Simulation summary

HSE06 run on beta-Si3N4 (P63/m), vanadium (V, which isn't a vacancy) on Si's site, charge 0, spin 1/2, about Cs symmetry finished: integrated spin density summed over all N sites = -0.01 electrons, integrated spin density summed over all Si sites = 0.04 electrons, integrated spin density summed over all V sites = 0.97 electrons
PBEsol on HSE06 geometries run on disilicon dinitride oxide (Cmc2₁, orthorhombic), Ni-on-Si substitution, q = -1, S = 3/2, approximately C1 symmetry finished: integrated spin density summed over all N sites = 0.82 electrons, integrated spin density summed over all Ni sites = 1.80 electrons, integrated spin density summed over all O sites = 0.27 electrons, integrated spin density summed over all Si sites = 0.11 electrons
DD-PBE0 on HSE06 geometries run on monoclinic ZrO2 (P21/c), N on O's site next to N on O's site, charge -1, spin 1/2, on the O site with 4 Zr at a mean 2.21 Å and the O site with 4 Zr at a mean 2.21 Å, about Ci symmetry (remark: this charge is never the stable one) finished: integrated spin density summed over all N sites = 0.85 electrons, integrated spin density summed over all O sites = 0.11 electrons, integrated spin density summed over all Zr sites = 0.04 electrons